According to DD-r2SCANH with spin-orbit coupling, BiNbO4 in P2/c, no. 13 has an excess of the least direct gap over the band gap by DD-r2SCANH of 0.00 eV.
At the DFT-HSE06 level, GaGeSe in P3m1, no. 156 shows a complexity factor of the electrons in HSE06 of 0.9, an electron mass in HSE06, in the lightest direction of 0.12 mₑ, an electron mass in HSE06, in the heaviest direction of 0.13 mₑ, a least vertical distance from the electrons' band to the next, near its edge, in HSE06 of 1.05 eV, an assured complexity factor of the electrons in HSE06 of 0.9 and an assured density-of-states mass of the electrons in HSE06 of 0.12 mₑ.
According to DFT-r2SCAN, Cu7Be6 in I4/mmm, no. 139 has a volume of 9.7 Å³/atom.
According to r2SCAN+rVV10, ZrSe2S in P2_1/m, no. 11 has a calculated band gap of 0.79 eV.
At the DFT-r2SCAN level, MgSc3N3 in I-43m, no. 217 shows a formation energy of -1.70 eV/atom.
According to derived from AMSET without the carriers' screening of phonons (r2SCAN's bands fitted to HSE06's, with spin-orbit coupling), and from the phonons' Boltzmann equation (r2SCAN), In2SiTe in I-42d, no. 122 (temperature: 300) has a peak figure of merit with holes at 600 K for the lattice scaled from 300 K of 0.39.
At the r2SCAN with the gap of HSE06, with independent particles level, SrSn2O5 in Cmcm, no. 63 shows a highest principal long-wave refractive index of 1.91 and an energy of the single oscillator that stands for its dispersion of 10.0 eV.
According to r2SCAN+rVV10, RuTeS in P2_13, no. 198 has a shear modulus of 100 GPa and a Young's modulus of 244 GPa.
At the r2SCAN, of the electrons alone, at long wavelengths level, NaCaPbInSe4 in C2/c, no. 15 shows a refractive index of 3.154 and a birefringence of 0.112.
According to an index that was given by hand, 3R-MoS2 in R3m (gap: HSE06, wavelength: 365, period: 100, width: 30, height: 150) (remark: a lower bound, with an index that was given by hand) has a wire-grid extinction ratio at 365 nm of 67.6 dB.
According to strained cells' stresses (r2SCAN), LaScTe3 in Pnma, no. 62 (temperature: 600, bands: hse06, carriers: electrons, doping: 19) has a longitudinal modulus, as AMSET was given it of 80 GPa.
At the DFT-r2SCAN level, PdAuH in P4/mmm, no. 123 shows a volume of 11.7 Å³/atom.
According to DFT-r2SCAN, LiMgGa in Pnma, no. 62 has a bulk modulus of 40 GPa.
At the r2SCAN+rVV10 level, ordered In0.5Al0.5Sb in I-42d, no. 122 shows a volume of 31.7 Å³/atom.
At the DFT-PBEsol level, the (1 7 0) surface of Mo3B4 in Immm, no. 71 shows a work function of 4.64 eV.
According to DFT-r2SCAN, La3Bi in Pm-3m, no. 221 has a bulk modulus of 45 GPa.
At the DFT-HSE06 level, GeSb3O6 in P2_1, no. 4 shows a calculated least direct gap of 2.73 eV.
According to DFT-r2SCAN, Ti3O in R-3c has a formation energy of -1.52 eV/atom.
According to HSEsol, CsLuSnS4 in P-1, no. 2 (remark: without LO-TO splitting) has a highest zone-center phonon frequency of 312 cm-1.
According to linear response in r2SCAN, PS2 in P-3m1, no. 164 (spin-orbit: if heavy) has an electron-phonon coupling λ in r2SCAN, with any correction for spin-orbit coupling of 0.93.
According to Meep, on r2SCAN+U with the gap of HSE06, monoclinic wolframite-type CuWO4 in P2/c has a wire-grid extinction ratio at 365 nm of 1.5 dB and a wire-grid transmittance at 365 nm of 94 %.
According to DFT-r2SCAN, the (20-23) surface of Ti4GeB2N2 in P-6m2, no. 187 has a surface energy of 2.11 J/m2.
At the rev-vdW-DF2 level, Hg2S2O6 in P-1, no. 2 shows a formation energy of -0.96 eV/atom.
According to DFT-r2SCAN, ordered Sn0.5Ge0.5O in P4mm, no. 99 has a net magnetic moment of 0.00 μB/atom.